First-principles data

InGaZnO₄ in a low-density amorphous state at 4.75 g/cm³, Ga atom (bonded to 4 O; 3.66 Å from the defect) at interstitial H (charge +1; as a hydroxyl; nearest metals Ga at 2.5 Å, In at 2.8 Å, In at 2.9 Å, In at 3.0 Å and In at 3.0 Å) by LAK on r2SCAN geometries (remark: such values missed their lab check; a learned potential made the glass; includes a lasting rearrangement of the glass) → quadrupole coupling C_Q of ⁷¹Ga 21.6 MHz